First-principles data

r²SCAN run on Rh5IrSe8 in P2/m finished: ρ_calc = 8.54 g/cc, energy above the convex hull of competing phases = 79 meV/atom, cohesive energy (E_coh) = 4.30 eV/atom, total DOS at the Fermi energy = 0.38 per eV per atom
r²SCAN run on HfZrAgH3 in P4/nmm, (001) surface finished: E_vac − EF = 4.00 eV